DD-r²SCAN predicts that a gold interstitial defect (Auᵢ) in monoclinic hafnium(IV) oxide (P2₁/c) (spin-polarized, total moment 0 μB at charge state +1 and 1 μB at charge state 0) (remark: one charge is never the lowest (negative U); the host also self-traps holes; such barriers missed their lab check, and real ones can be far lower) has a Marcus capture barrier (hole capture at charge 0) of 2.22 eV.
DD-r²SCAN predicts that Ag on Si's site next to interstitial H in diamond cubic Si (Fd-3m) (net spin 2 μB at charge 0 and 1 μB at charge -1) (remark: the spin is unsure; such barriers missed their lab check, and real ones can be far lower) has a Marcus capture barrier (electron capture at charge 0) of 0.13 eV and a Marcus capture barrier (hole capture at charge -1) of 0.72 eV.